DFT results

Within r2SCAN, tetragonal Nb6RuZn (I4/mmm) is found to have a mean Nb Bader volume of 16.6 Å³, a mean Ru Bader volume of 21.3 Å³ and a mean Zn Bader volume of 15.2 Å³.
orthorhombic Sr2MgP2 (Cmc21) was studied in r2SCAN+rVV10, where its mean Sr Bader volume equals 20.5 Å³, its mean Mg Bader volume equals 6.9 Å³ and its mean P Bader volume equals 42.7 Å³.
Within r2SCAN, orthorhombic LaNbN2 (Pnma) is found to have a mean La Bader volume of 18.4 Å³, a mean Nb Bader volume of 12.7 Å³ and a mean N Bader volume of 12.7 Å³.
Within r2SCAN, BaCu2Ga2 (I4/mmm) is found to have a mean Ba Bader volume of 27.5 Å³, a mean Cu Bader volume of 17.7 Å³ and a mean Ga Bader volume of 22.5 Å³.
monoclinic MgNi2(PO4)2 (C2/c) was studied in r2SCAN+U, where its mean Mg Bader volume equals 5.1 Å³, its mean Ni Bader volume equals 9.7 Å³, its mean P Bader volume equals 2.7 Å³ and its mean O Bader volume equals 13.9 Å³.
Within r2SCAN+rVV10, MnSbSe4 (C2/m) is found to have a mean Mn Bader volume of 10.5 Å³, a mean Sb Bader volume of 19.1 Å³ and a mean Se Bader volume of 28.5 Å³.
Within r2SCAN, monoclinic Pd8CuAs2 (Cm) is found to have a mean Pd Bader volume of 15.8 Å³, a mean Cu Bader volume of 12.2 Å³ and a mean As Bader volume of 14.0 Å³.
Within r2SCAN, orthorhombic GdCuSi2 (Cmcm) is found to have a mean Gd Bader volume of 17.2 Å³, a mean Cu Bader volume of 14.0 Å³ and a mean Si Bader volume of 18.5 Å³.
Within r2SCAN+U+rVV10, monoclinic VMoO5 (Cm) is found to have a mean V Bader volume of 7.0 Å³, a mean Mo Bader volume of 9.8 Å³ and a mean O Bader volume of 14.3 Å³.
Within r2SCAN, VNiPd2As2 (Pmc21) is found to have a mean V Bader volume of 10.8 Å³, a mean Ni Bader volume of 11.7 Å³, a mean Pd Bader volume of 16.3 Å³ and a mean As Bader volume of 16.4 Å³.
hexagonal V12As7 (P-6) was studied in r2SCAN, where its mean V Bader volume equals 11.3 Å³ and its mean As Bader volume equals 19.8 Å³.
orthorhombic DyWB4 (Pbam) was studied in r2SCAN, where its mean Dy Bader volume equals 13.7 Å³, its mean W Bader volume equals 13.7 Å³ and its mean B Bader volume equals 9.0 Å³.
Within r2SCAN, hexagonal Zr3Rh2PtZn3 (P-62m) is found to have a mean Zr Bader volume of 14.1 Å³, a mean Rh Bader volume of 22.3 Å³, a mean Pt Bader volume of 22.5 Å³ and a mean Zn Bader volume of 14.5 Å³.
Within r2SCAN+rVV10, monoclinic BaLaMnTe4 (P21/m) is found to have a mean Ba Bader volume of 28.5 Å³, a mean La Bader volume of 23.6 Å³, a mean Mn Bader volume of 15.2 Å³ and a mean Te Bader volume of 42.6 Å³.
Within r2SCAN, Hf4Nb2In3C3 (C2/c) is found to have a mean Hf Bader volume of 14.0 Å³, a mean Nb Bader volume of 15.0 Å³, a mean In Bader volume of 25.8 Å³ and a mean C Bader volume of 13.2 Å³.
Within r2SCAN, monoclinic Y4Ga2O9 (P21/c) is found to have a mean Y Bader volume of 12.7 Å³, a mean Ga Bader volume of 9.6 Å³ and a mean O Bader volume of 15.6 Å³.